Computed values

With DFT (PBEsol), we obtain for a lone Mo adatom on stepped Pd(111) at the B step (triangular microfacet) (remark: the same calculation in r2SCAN+rVV10 missed its lab check on metal adatoms; the adatom is metastable, as it's lower once it enters or rearranges the surface; the program warned about an electronic state; functionals disagree on its spin) an adsorption energy at the step foot, relative to the free atom (negative = bound) of -6.085 eV.